(100)-oriented RuRb2Cl5Br surface (space group I4mm, No. 107), 10.6 Å film / WC (remark: doubtful: it includes the strain energy of another functional's geometry) / surface energy per unit area 0.15 J/m²
(100)-oriented Zn2SiO4 surface (space group I-42m, No. 121), 7.1 Å film / LDA (remark: doubtful: it includes the strain energy of another functional's geometry) / surface energy per unit area 1.05 J/m²
SrPd2P4 (space group I4/mmm), (100) surface, 13.8 Å film / r2SCAN / surface energy per unit area 0.56 J/m²
(110)-oriented VHf4N4 surface (space group I4/m, No. 87), 4.9 Å film / HSE06 (remark: doubtful: it includes the strain energy of another functional's geometry) / surface energy per unit area 2.88 J/m²
(11-20)-oriented Nb3ZrC3 surface (space group R3m, No. 160), 7.9 Å film / HISS (remark: doubtful: it includes the strain energy of another functional's geometry) / surface energy per unit area 3.17 J/m²
MnAuAg (space group I4mm), (110) surface, 7.1 Å film / LDA (remark: doubtful: it includes the strain energy of another functional's geometry) / surface energy per unit area 1.68 J/m²
(110)-oriented Au4MnY surface (space group P4/mmm, No. 123), 7.5 Å film / r2SCAN / surface energy per unit area 0.92 J/m²
(111)-oriented Rh6Ti2B surface (space group Fm-3m, No. 225), 13.5 Å film / BLYP (remark: doubtful: it includes the strain energy of another functional's geometry) / surface energy per unit area 1.79 J/m²
(110)-oriented SnCdSb2 surface (space group I-42d, No. 122), 9.2 Å film / PET-MAD-S 1.6 (machine-learned potential) / surface energy per unit area 0.48 J/m²
(111)-oriented In8ZnAg3 surface (space group Pm-3m, No. 221), 3.8 Å film / LDA (remark: doubtful: it includes the strain energy of another functional's geometry) / surface energy per unit area 0.61 J/m²
NbCuAl (space group I4mm), (110) surface, 16.2 Å film / MS1 (remark: doubtful: it includes the strain energy of another functional's geometry) / surface energy per unit area 1.96 J/m²
(010)-oriented ZnMg2O3 surface (space group Ama2, No. 40), 7.9 Å film / r2SCAN / surface energy per unit area 0.91 J/m²
(110)-oriented beta-PbO2 surface, 3.5 Å film / SevenNet-l3i5 (machine-learned potential) / surface energy per unit area 0.91 J/m²
(100)-oriented In2Au3Pd2 surface (space group C2/m, No. 12), 8.6 Å film / PBEsol / surface energy per unit area 1.36 J/m²
Y3Pt2Ni (space group P21/m), (001) surface, 10.5 Å film / r²SCAN+rVV10 (remark: doubtful: it includes the strain energy of another functional's geometry) / surface energy per unit area 1.60 J/m²
(010)-oriented Ir2Ca3Ge4 surface (space group C2/m, No. 12), 6.4 Å film / vdW-DF3-opt2 (remark: doubtful: it includes the strain energy of another functional's geometry) / surface energy per unit area 1.17 J/m²